Simulation summary

Within DFT-LDA, tetragonal Pb₄S₂SeTe [P4mm, #99] (remark: doubtful: it includes the strain energy of another functional's geometry) is found to have a formation energy from the elements of -0.5 eV per atom.
TaAg2Cu3 [P4mm] was studied in PET-MAD-S 1.6 (machine-learned potential) (remark: without LO-TO splitting), where its highest Γ-point phonon frequency equals 216 cm-1.
Within HSE, orthorhombic ordered Cd₀.₇₅Zn₀.₂₅S [Amm2, #38] is found to have a theoretical band-gap energy of 2.3 eV.
Within EAM (force field), cubic Ti₃Ag [Pm3̄n, #223] ((001) in-plane biaxial strain of -3%) (remark: without LO-TO splitting) is found to have a highest Γ-point phonon frequency of 427 cm-1.
wurtzite CdS [P63mc] (+1% biaxial strain in the (11-20) plane) was studied in DFT-LDA, where its E(ε) − E(0) equals 1.262 meV atom⁻¹ and its average of the two in-plane principal stresses (tension taken as positive) equals 0.849 GPa.
monoclinic PbSnSSe [P2/m, #10] was studied in optB88-vdW, where its atomic volume equals 27 Å³ per atom.
Within GGA-PBEsol, tetragonal HfTiSn [I4mm, #107] is found to have an electrical resistivity at 300 K of 57 μΩ cm.
Within DFT-LDA, Mg2PbSiAs4 [I-4] is found to have a theoretical direct gap Eg,dir of 0.492 eV.